Simulation summary

DFT-HSE06 predicts that a Ge_{O} center (next to 2 V) in cubic hafnium pyrovanadate (Pa-3, cubic) (1 in 28) (remark: doubtful: differences from other cells or methods may come from unequal k-meshes, smearings or other settings) has a maximum spin magnetic moment on a single atom of 0.509 Bohr magnetons. B3LYP gives a neutral W-on-Br antisite (site 1 of 2) in WCl2Br2 (Immm) (30-atom cell) (remark: doubtful) a theoretical largest eigenvalue gap in the neighborhood of the Fermi level of 1.040 eV and a theoretical gap between the highest occupied and lowest unoccupied levels of 1.040 eV. DFT-r2SCAN predicts that a neutral Al interstitial in LaPtAlO6 (P312) (27-atom cell, from the pure elements) has an E_form of -8.81 eV. rev-vdW-DF2 predicts that a 2D sheet of Sn3MgO4 (C2/m, monoclinic) (2 layers) has an IP of 4.80 eV. DFT-PBEsol gives a neutral Cu-on-In antisite (site 1 of 2) in Au12CuIn3 (P4/mmm) (32-atom cell) a N(E) within ~0.4 eV of EF of 0.326 states/eV per atom. BLYP gives the (100) surface of CoIr2 (C2/m, monoclinic) (4.7 Å film) a N(E) within ~0.2 eV of EF of 1.537 states/eV per atom, a spin polarization near the Fermi level of -15.20 % and a maximum spin magnetic moment on a single atom of 1.310 Bohr magnetons. DFT-PBEsol predicts that the (11-20) surface of SrBaLi2Sb2 (P-3m1, trigonal) (7.2 Å film) has an electron affinity of 2.86 eV. DFT-PBEsol gives a neutral Ti vacancy in TiWMo2Si8 (P4/mmm) (48-atom cell, from the pure elements) an E_form of 4.18 eV. DFT-r2SCAN predicts that a neutral Al vacancy (14-fold site) in ScMn4Al8 (I4/mmm) (26-atom cell, from the pure elements) (remark: doubtful: the cells may be in different spin or electronic states, so their differences needn't come from the stated change) has an E_form of 0.91 eV. r2SCAN+rVV10 predicts that the (11-20) surface of AlAg3 (R-3m, rhombohedral) (7.2 Å film) has a vacuum work function of 4.32 eV. MGGAC gives a Ta_{Nb} center in Co4RuNb (F-43m, cubic) (1 in 4) a N(E) within ~0.4 eV of EF of 0.935 states/eV per atom, a spin polarization near the Fermi level of -48.37 %, a total magnetic moment per cell of 29.94 Bohr magnetons and a maximum spin magnetic moment on a single atom of 1.852 Bohr magnetons. DFT-r2SCAN predicts that a neutral I_{Cl} center in PdCs2I2Cl4 (I4/mmm, tetragonal) (36-atom cell, from the pure elements) has an E_form of 0.79 eV.